DFT results

## [Fe(C$_{2}$H$_{7}$NO)(H$_{2}$O)$_{5}$]³⁺ in aqueous solution, octahedral, sextet, ligand bound by 1 alcohol O, protonated at amine N; ligand, in any protonation state: ethanolamine
B3LYP-D4/C-PCM with 12 explicit outer waters results
mean bond length from Fe to the ligand's alcohol O: 1.864 Å
mean bond length from Fe to water: 2.095 Å
number of hydrogen bonds donated to the outer waters: 10
number of hydrogen bonds accepted from the outer waters: 1

## hydroxylated α-cristobalite SiO$_{2}$(101) with 4.9 single silanols per nm², reaction O-MoCl4* + N2H4 → O-MoCl3(NHNH2)* + HCl (co-reactant's ligand exchange; following O-H* + MoCl5 → O-MoCl4* + HCl; the grafted Mo is bonded to one O of the surface), 1.63 nm² cell
r²SCAN+rVV10 results
remark: not checked against measurements
adsorption energy before reaction (negative if bound): -1.81 eV
reaction energy (from the separated reactants to the separated products): -0.66 eV
reaction energy (from the separated reactants to the separated products, at the best site found): -0.82 eV
reaction energy (from the separated reactants to the adsorbed products, before desorption): -0.92 eV
desorption energy of the gaseous product: 0.26 eV

## AlCpI adsorbed on Al/Sc-terminated Al3Sc(111)
optB88-vdW//rev-vdW-DF2 results
remark: the same calculation in rev-vdW-DF2 missed its lab check
formation energy (against Al(s), CH4(g), HI(g) and H2(g)): 3.09 eV

## diamond cubic elemental silicon in Fd-3m, No. 227, substitutional Sn adjacent to substitutional Pt, net spin 1 μB at charge +1 and 0 μB at charge 0
HISS results
remark: the spin is unsure; such values missed their lab check
vertical emission energy if radiative (electron capture at charge +1): 0.78 eV
vertical photoionization energy (electron release from charge 0): 1.12 eV
vertical emission energy if radiative (hole capture at charge 0): 0.30 eV
vertical photoionization energy (hole release from charge +1): 0.64 eV